Computed values

Compound & Space group & Theory & Result \\
\hline
Cr2Ni9Ge & #123 & DFT (r2SCAN) & Cr 3d projected DOS at the Fermi level (states/eV per Cr atom) 1.26; Ni 3d projected DOS at the Fermi level (states/eV per Ni atom) 1.01; Ge 4s projected DOS at the Fermi level (states/eV per Ge atom) 0.025; Ge 4p projected DOS at the Fermi level (states/eV per Ge atom) 0.16 \\
Ba2Au3Ga4Sn & #115 & DFT (r2SCAN) & Ba 5d projected DOS at the Fermi level (states/eV per Ba atom) 0.56; Au 5d projected DOS at the Fermi level (states/eV per Au atom) 0.099; Ga 4s projected DOS at the Fermi level (states/eV per Ga atom) 0.070; Ga 4p projected DOS at the Fermi level (states/eV per Ga atom) 0.52; Sn 5s projected DOS at the Fermi level (states/eV per Sn atom) 0.064; Sn 5p projected DOS at the Fermi level (states/eV per Sn atom) 0.31 \\
K4AgU3S8 & R-3m & r²SCAN+rVV10 & Ag 4d projected DOS at the Fermi level (states/eV per Ag atom) 0.007; U 6d projected DOS at the Fermi level (states/eV per U atom) 0.18; U 5f projected DOS at the Fermi level (states/eV per U atom) 0.94; S 3p projected DOS at the Fermi level (states/eV per S atom) 0.045 \\
AlTeSe4 & #10 & r²SCAN+rVV10 & Al 3p projected DOS at the Fermi level (states/eV per Al atom) 0.009; Te 5s projected DOS at the Fermi level (states/eV per Te atom) 0.21; Te 5p projected DOS at the Fermi level (states/eV per Te atom) 0.042; Se 4p projected DOS at the Fermi level (states/eV per Se atom) 0.36 \\
Ca5MgPd6 & #71 & DFT (r2SCAN) & Ca 3d projected DOS at the Fermi level (states/eV per Ca atom) 0.30; Pd 4d projected DOS at the Fermi level (states/eV per Pd atom) 0.14 \\
Bi2MnIrO8 & Cmmm & r²SCAN+U & Bi 6s projected DOS at the Fermi level (states/eV per Bi atom) 0.16; Bi 6p projected DOS at the Fermi level (states/eV per Bi atom) 0.029; Mn 3d projected DOS at the Fermi level (states/eV per Mn atom) 0.11; Ir 5d projected DOS at the Fermi level (states/eV per Ir atom) 0.73; O 2p projected DOS at the Fermi level (states/eV per O atom) 0.18 \\
Ba2Ga & #139 & r²SCAN+rVV10 & Ba 5d projected DOS at the Fermi level (states/eV per Ba atom) 0.52; Ga 4s projected DOS at the Fermi level (states/eV per Ga atom) 0.045; Ga 4p projected DOS at the Fermi level (states/eV per Ga atom) 0.59 \\
YCo2Al5 & #71 & DFT (r2SCAN) & Y 4d projected DOS at the Fermi level (states/eV per Y atom) 0.48; Co 3d projected DOS at the Fermi level (states/eV per Co atom) 0.98; Al 3p projected DOS at the Fermi level (states/eV per Al atom) 0.30 \\
Nb2Rh3Pt & Cmmm & DFT (r2SCAN) & Nb 4d projected DOS at the Fermi level (states/eV per Nb atom) 1.15; Rh 4d projected DOS at the Fermi level (states/eV per Rh atom) 0.55; Pt 5d projected DOS at the Fermi level (states/eV per Pt atom) 0.28 \\
Sr6Zn5Al & #65 & DFT (r2SCAN) & Sr 4d projected DOS at the Fermi level (states/eV per Sr atom) 0.71; Zn 3d projected DOS at the Fermi level (states/eV per Zn atom) 0.005; Al 3p projected DOS at the Fermi level (states/eV per Al atom) 1.13 \\
Ti4NbFe5 & #123 & DFT (r2SCAN) & Ti 3d projected DOS at the Fermi level (states/eV per Ti atom) 0.24; Nb 4d projected DOS at the Fermi level (states/eV per Nb atom) 0.66; Fe 3d projected DOS at the Fermi level (states/eV per Fe atom) 0.32 \\
Nd3Au6Sn5 & Pmmn & DFT (r2SCAN) & Nd 5d projected DOS at the Fermi level (states/eV per Nd atom) 0.62; Au 5d projected DOS at the Fermi level (states/eV per Au atom) 0.082; Sn 5s projected DOS at the Fermi level (states/eV per Sn atom) 0.054; Sn 5p projected DOS at the Fermi level (states/eV per Sn atom) 0.30 \\
Fe2Al & I4/mmm & DFT (r2SCAN) & Fe 3d projected DOS at the Fermi level (states/eV per Fe atom) 0.42; Al 3p projected DOS at the Fermi level (states/eV per Al atom) 0.20 \\
PdPt2Be3 & #164 & DFT (r2SCAN) & Pd 4d projected DOS at the Fermi level (states/eV per Pd atom) 0.51; Pt 5d projected DOS at the Fermi level (states/eV per Pt atom) 0.45 \\
CeCoCd & Cmcm & DFT (r2SCAN) & Ce 5d projected DOS at the Fermi level (states/eV per Ce atom) 0.39; Ce 4f projected DOS at the Fermi level (states/eV per Ce atom) 0.80; Co 3d projected DOS at the Fermi level (states/eV per Co atom) 0.26; Cd 4d projected DOS at the Fermi level (states/eV per Cd atom) 0.004 \\
Rh5Pt4Ga4 & I4/m & DFT (r2SCAN) & Rh 4d projected DOS at the Fermi level (states/eV per Rh atom) 1.41; Pt 5d projected DOS at the Fermi level (states/eV per Pt atom) 0.63; Ga 4s projected DOS at the Fermi level (states/eV per Ga atom) 0.055; Ga 4p projected DOS at the Fermi level (states/eV per Ga atom) 0.13 \\